Computed values

[EAM (force field)] CoPt2Pd2 (space group I4/mmm, #139) (remark: without LO-TO splitting): top zone-centre optical mode = 242 1/cm
[PET-OMat-S (machine-learned potential)] Zr3As4 (space group I-43d, #220) (remark: without LO-TO splitting): top zone-centre optical mode = 200 1/cm
[SevenNet-l3i5 (machine-learned potential)] Ni3RhPt4 (space group I4/mmm, #139) (remark: without LO-TO splitting): top zone-centre optical mode = 236 1/cm
[MACE-MPA-0 (machine-learned potential)] CrRh (space group Pm-3m, #221) (remark: without LO-TO splitting): top zone-centre optical mode = 169 1/cm
[HSE06] Ti3HfO (space group Pm-3m, #221) (remark: without LO-TO splitting): top zone-centre optical mode = 490 1/cm
[PET-OMat-S (machine-learned potential)] RbKCuP (space group P2_1/m, #11) (remark: without LO-TO splitting): top zone-centre optical mode = 328 1/cm
[PBEsol] TiTaGe2Si2 (space group F222, #22) (remark: without LO-TO splitting): top zone-centre optical mode = 375 1/cm
[MACE-MPA-0 (machine-learned potential)] LaYTa2O8 (space group C2, #5) (remark: without LO-TO splitting): top zone-centre optical mode = 774 1/cm
[LDA] ordered TiMnCoGa0.5Al0.5 (space group P-4m2, #115) (remark: without LO-TO splitting): top zone-centre optical mode = 374 1/cm
[rVV10] C10H6O6 (space group C2/c), at 4.5 GPa (remark: without LO-TO splitting): top zone-centre optical mode = 3272 1/cm
[PBEsol] ZnSiO3 (space group R32, #155), (0001) biaxial strain, ε = -0.5% (remark: without LO-TO splitting): top zone-centre optical mode = 803 1/cm
[PET-OMat-S (machine-learned potential)] Ga2In5As2Sb5 (space group R3m, #160) (remark: without LO-TO splitting): top zone-centre optical mode = 228 1/cm
[SevenNet-l3i5 (machine-learned potential)] Ni2Pd2In5Bi (space group P3m1, #156) (remark: without LO-TO splitting): top zone-centre optical mode = 171 1/cm
[r²SCAN+D3(BJ)] C14H22CuN4 (space group P-1, #2) (remark: without LO-TO splitting): top zone-centre optical mode = 3528 1/cm
[PBEsol] MnTaMoIr (space group F-43m, #216) (remark: without LO-TO splitting): top zone-centre optical mode = 199 1/cm
[PET-OMat-S (machine-learned potential)] SrMg2Pt (space group Cmcm, #63) (remark: without LO-TO splitting): top zone-centre optical mode = 259 1/cm
[PBEsol] FeCo3Al2 (space group P4/mmm) (remark: without LO-TO splitting): top zone-centre optical mode = 394 1/cm
[PET-MAD-S 1.6 (machine-learned potential)] Rb2KNF6 (space group Fm-3m, #225) (remark: without LO-TO splitting): top zone-centre optical mode = 482 1/cm
[SevenNet-0 (machine-learned potential)] Sb4SiSe8 (space group F-43m) (remark: without LO-TO splitting): top zone-centre optical mode = 328 1/cm
[Stillinger-Weber (force field)] Cd3HgS2Te2 (space group Pmm2) (remark: without LO-TO splitting): top zone-centre optical mode = 365 1/cm
[PBEsol] KInF3 (space group R3, #146) (remark: without LO-TO splitting): top zone-centre optical mode = 446 1/cm
[rVV10] SnTaPt2Se8 (space group P2/m, #10) (remark: without LO-TO splitting): top zone-centre optical mode = 222 1/cm
[MACE-MPA-0 (machine-learned potential)] CuCrS2 (space group P63/mmc) (remark: without LO-TO splitting): top zone-centre optical mode = 454 1/cm
[MACE-MPA-0+D3(BJ) (machine-learned potential)] Mg2CdI6 (space group C2/m, #12) (remark: without LO-TO splitting): top zone-centre optical mode = 243 1/cm